Computed values

HSE12 run on Ta3Mo5 (Im-3m), neutral Ta-on-Mo antisite (next to 8 Mo), 32-atom cell finished: N(E) within ~0.4 eV of EF = 0.476 states/eV per atom
r2SCAN+D3(BJ)-ATM run on GaMg3 (#59), Hg_Ga defect, on 1 of 8 sublattice sites finished: substitutional energy = -0.3 eV
HSE06+D3 run on Bi2Se2Te (#160), freestanding sheet, 2 layers thick (remark: doubtful) finished: ionization potential (IP) = 5.2 eV
r²SCAN run on Ag2V3 (#139), (110) face, 8.5 Å thick layer finished: average nearest-neighbor distance ⟨dNN⟩ = 2.522 angstrom, slab thickness between the outermost nuclei = 6.438 angstrom, minimum atomic pair distance r_min = 2.346 angstrom
HSE run on NbAsO5 (#85), (100) face, 9.9 Å thick layer finished: calculated lowest direct band-gap energy E_dir = 4.044 eV
DFT-LDA run on NaMg7C12 (P1), middle pair (remark: doubtful: it includes the strain energy of another functional's geometry) finished: pair interaction energy E_int (negative values indicate attraction) = -0.017 eV
r²SCAN run on Sn4Al2Sr3 (#12) finished: length of lattice vector a = 13.22 angstrom, b lattice parameter = 4.518 angstrom, c = 9.520 angstrom
PBEsol+DMFT run on MoVSn2S8 (P3m1), Te substituting for S (site 2 of 8), 1 in 32 finished: maximum PM-phase persistent d-shell moment = 0.735 μ_B, largest instantaneous d-shell moment m_inst = 1.917 μ_B
r2SCAN+D4 run on CdZn4O5 (I-4), N substituting for O (next to 1 Cd and 3 Zn), 1 in 15 finished: calculated max. energy gap near EF = 0.429 eV, calculated energy gap between occupied and unoccupied states = 0.429 eV
optPBE-vdW run on CrMoNb6 (#139), (100) face, 9.0 Å thick layer finished: work function φ = 4.6 eV
HSEsol run on NbHf4N4 (#87), (001) face, 4.5 Å thick layer finished: work function φ = 2.8 eV
N12 run on Sn4Rh2LaCa (#2) finished: N(E) within ~0.4 eV of EF = 0.461 states/eV per atom
MACE-MPA-0 (machine-learned potential) run on RuNi8 (I4/mmm), neutral Ni vacancy (next to 10 Ni and 2 Ru), 27-atom cell, Ni-rich finished: formation enthalpy = 1.6 eV
r²SCAN run on Bi4Mg2EuSr (#63) finished: largest local magnetic moment (spin contribution) = 6.941 μ_B, ΔE_mix vs. I4/mmm EuMgBi2 and I4/mmm SrMgBi2 = 1.994 meV atom⁻¹
N12-SX run on SnTiHfS6 (#146), freestanding sheet, 2 layers thick (remark: doubtful: the cells may differ in a second way, such as a distortion that only some of them made, so their differences needn't come from the stated change) finished: calculated energy band gap = 1.4 eV
r²SCAN run on In2Zr6N (#225), (111) face, 10.3 Å thick layer finished: N(E) within ~0.2 eV of EF = 1.333 states/eV per atom
WC run on In3Al5P6Sb2 (Cm), neutral Al vacancy (site 5 of 5), 48-atom cell, from the pure elements (remark: doubtful: it includes the strain energy of another functional's geometry) finished: formation enthalpy = 4.3 eV
r2SCAN+SOC run on SnGaBaSb3 (#11), Vac_Sb^{0} defect (next to 3 Sn), 24-atom simulation cell finished: N(E) within ~0.4 eV of EF = 0.264 states/eV per atom
SG4 run on BiKSSe (#160), Vac_S^{0} defect, 28-atom cell, chemical potentials of the pure elements (remark: doubtful: it includes the strain energy of another functional's geometry) finished: formation enthalpy = 2.2 eV
r2SCAN+D3(BJ) run on BiIn (#129), (100) face, 9.8 Å thick layer (remark: doubtful) finished: N(E) within ~0.2 eV of EF = 0.330 states/eV per atom
r²SCAN run on BiAgMg (#129), Ge_Bi defect, on 1 of 8 sublattice sites finished: substitutional energy = 0.3 eV
r²SCAN run on InScFr2Cl6 (#225), (110) face, 15.4 Å thick layer finished: electron affinity = 3.0 eV
GGA-PBEsol run on RuHf2Si2 (#12), Vac_Ru^{0} defect, 30-atom simulation cell finished: N(E) within ~0.4 eV of EF = 0.503 states/eV per atom
GGA-PBEsol run on GaPt7Ca2P3 (#119), Ga_Pt^{0} defect (site 1 of 4), 26-atom cell, chemical potentials of the pure elements finished: formation enthalpy = 0.9 eV